{"compound": "Na2ZrO3", "space_group": "C2/m", "method": "r2SCAN+rVV10", "magnetic moment [μB/atom]": 0.0}